- SnZrS₄, 2D slab: DFT-PBE unit-cell parameter a 3.679 Å, lattice constant b 6.477 Å, ⟨dNN⟩ 2.572 Å, distance between the outermost atomic planes 2.931 Å, shortest center-to-vertex distance in the S coordination polyhedron 2.568 Å, largest S–ligand distance in the first coordination shell 2.648 Å
- TaW7 in C2/m, -0.75% biaxial strain in the (001) plane: EAM (force field) strain energy 3.027 meV per atom, half-trace of the in-plane stress tensor (compression negative) -4.061 GPa
- trigonal ordered In₀.₂₅Ga₀.₇₅Te in No. 156, -0.8% biaxial strain parallel to (0001): PBE+D3(BJ) strain energy 1.088 meV per atom, half-trace of the in-plane stress tensor (compression negative) -0.650 GPa
- AlAs in P63mc, on the lattice of AlP: DFT-PBEsol calculated bandgap 1.58 eV [measured: unstrained AlAs (F-43m): band gap 2.16 eV (approximate)]
- trigonal MnMgO₂ in No. 156: SevenNet-0 (machine-learned potential) bulk modulus B 92 GPa
- rhombohedral Ni₂PtRu in No. 166: DFT-PBE DOS within ~0.2 eV of EF 1.321 states/eV per atom, average Fermi velocity 3.234 10⁵ m/s
- rhombohedral B₅NP₂As₂ in No. 160: GFN1-xTB (tight binding) volume per atom 11.3 Å3/atom
- SnGeO4 in P21/c, -1.5% biaxial strain in the (100) plane: rigid-ion Morse (force field) strain energy 7.153 meV per atom, half-trace of the in-plane stress tensor (compression negative) -7.370 GPa